Simulation summary

Within r2SCAN+rVV10, rhodium cluster (n = 5) on a bare monoclinic-phase ZrO₂(1̄11) substrate (lowest flat-lying form) is found to have a d_min(Rh-Rh) in the cluster of 2.47 angstrom, a distance to the nearest surface O atom of 2.06 angstrom, a sum of the Bader charges of the cluster atoms of 0.15 e, a total Hirshfeld spin moment of the cluster of 6.7 Bohr magnetons and a binding energy of the cluster to the surface, relative to the free cluster in the same frozen geometry (positive if bound) of 6.95 eV.